compound  space group  functional  result
hexagonal Tl<sub>3</sub>W<sub>2</sub>Cl<sub>9</sub>  #194  r²SCAN+U+rVV10  elastic stiffness constant C<sub>11</sub> 40.7 GPa; elastic stiffness constant C<sub>12</sub> 17.2 GPa; elastic stiffness constant C<sub>13</sub> 12.4 GPa; elastic stiffness constant C<sub>33</sub> 37.0 GPa; elastic stiffness constant C<sub>44</sub> 1.4 GPa
tetragonal MnIrAl<sub>2</sub>  #139  r2SCAN meta-GGA  largest sphere-integrated spin magnetic moment 3.33 Bohr magnetons
EuAsO2Br  P21/m  r2SCAN meta-GGA  calculated E<sub>g</sub> (direct) 0.58 eV
Ag3IrCl7  Cm  r²SCAN+rVV10  V/N 23 Å³ per atom